{"formula": "Ba3Ti2Se6", "sg": "I4/mmm", "xc": "MS-B86bl", "remark": "doubtful", "magnetization M [μB per atom]": 0.16}
{"formula": "inverse Heusler Mn2CoSi", "xc": "GGA-PBEsol", "magnetization M [μB per atom]": 0.75}
{"formula": "Ti2Os", "sg": "P-3m1", "xc": "r²SCAN", "magnetization M [μB per atom]": 0.42}
{"formula": "FeIr2Rh", "sg": "I-4m2", "case": "at 6 GPa", "xc": "HSE06", "magnetization M [μB per atom]": 0.99}